{"compound": "a-SiO2 with a surface OH coverage of 4.1 per nm²", "system": "1,3-diisopropylimidazol-2-ylidene adsorbed, 1.45 nm² supercell", "method": "r2SCAN+rVV10", "remark": "one patch of a glass that a learned potential made; the slab has a lower form", "d_min(C_molecule–Si_surface) [Å]": 1.94, "Q_Bader(adsorbate) [e]": 0.11}
{"compound": "bare C54-TiSi2(001)", "system": "3-hexyne adsorbed, 1.57 nm² cell", "method": "r2SCAN+rVV10", "remark": "the adsorbed molecule has a nearly broken bond; the slab has a lower form", "d_min(C_molecule–Si_surface) [Å]": 1.88, "d_min(C_molecule–Ti_surface) [Å]": 2.17, "(d_ads − d_gas)/d_gas for the molecule's most stretched C-C bond [%]": 22, "Q_Bader(adsorbate) [e]": -2.09}